DFT results

Formula	Space group	System	Method	Remark	Result	experimental value
tetragonal CaLaBi6	P4/mmm	neutral Bi monovacancy (V_Bi) (next to 8 Bi and 4 La), 32-atom host supercell	r²SCAN	-	mean outward displacement of first-shell atoms from the defect site -0.032 angstrom; maximum atomic displacement in the host lattice 0.150 angstrom	-
tetragonal Ti3FeCoIr	I4/mmm	-	PET-OMat-S (machine-learned potential)	-	speed of sound (shear waves, polycrystal) 2.723 km s⁻¹; elastic-constant Debye temperature TD 378.2 K	-
orthorhombic LaTaN2O	Fmm2	substitutional Ge impurity at the N site (Ge_N) (4-fold site), substituted fraction x = 1/12	r²SCAN	-	a-axis length 7.963 angstrom; cell length b 8.020 angstrom; c lattice constant 8.990 angstrom; average nearest-neighbor distance at the 2-coordinate dopant site 2.552 angstrom; relative variation of the volume per atom 8.507 %	-
beta-strontium orthosilicate	P21/c	substitutional Hf impurity at the Sr site (Hf_Sr) (8-fold site), substituted fraction x = 1/8	SCAN+rVV10	-	total spin moment ms of the cell 1.999 μ_B	-
monoclinic Ag3In	C2/m	substitutional Sn impurity at the In site (Sn_In), substituted fraction x = 1/8	WC	-	density of states N(E) averaged over approximately EF ± 0.4 eV 0.305 states/eV per atom	-
rhombohedral KLaSSe	R3m	(11-20) face, film thickness 6.5 Å	HSE	-	surface energy γ 0.69 J/m²	-
tetragonal vanadium monoxide (VO)	P4/nmm	neutral interstitial H (H_i), 32-atom host supercell	vdW-DF-cx	doubtful: the cells may differ in a second way, such as a distortion that only some of them made, so their differences needn't come from the stated change	density of states N(E) averaged over approximately EF ± 0.4 eV 0.452 states/eV per atom	-
tetragonal indium(III) phosphide (InP)	P42/mnm	(001) face, film thickness 18.7 Å	vdW-DF3-opt2	-	E_vac − E_CBM 4.72 eV	InP (cubic, F-43m): electron affinity = 4.38 eV